Calculated properties

r2SCAN+rVV10 predicts that B2SeS in Pmn21 has a formation energy of -0.17 eV/atom.

r2SCAN+U predicts that tetragonal CoAlBO4 in I-4 has a formation energy of -2.53 eV/atom.

r2SCAN+rVV10 predicts that CsInO2 in I-42d has a formation energy of -1.73 eV/atom.

r2SCAN+D3 predicts that La2GaI2 in R-3m has a formation energy of -1.23 eV/atom.

r²SCAN predicts that cubic Hf3TiNi2 in Fd-3m has a formation energy of -0.29 eV/atom.

GGA-PBE gives monoclinic HSi3O5F in Pm a formation energy of -2.47 eV/atom.

r2SCAN+rVV10 gives CoMn3Se4 in I-42m a formation energy of -0.74 eV/atom.

r²SCAN gives cubic Gd3Bi in Pm-3m a formation energy of -0.52 eV/atom.

HSE predicts that orthorhombic BeB2C2 in Imm2 has a formation energy of -0.09 eV/atom.

r²SCAN gives MgTa2O4 in Pmma (no spin) a formation energy of -2.71 eV/atom.

r²SCAN gives orthorhombic YAcO2Cl2 in Ima2 a formation energy of -3.45 eV/atom.

GGA-PBE gives cubic LiHfOsBi in F-43m a formation energy of -0.16 eV/atom.